DFT results

r2SCAN predicts that Ge5Sn2C5 (space group Pm) has a mass density of 5.782 g/cc, a mean nearest-neighbour (NN) spacing of 1.956 Å, a lattice constant a of 7.325 Å, a b-axis lattice constant of 3.305 Å, a length of lattice vector c of 7.972 Å and an interaxial angle β in the conventional cell of 100.6 °.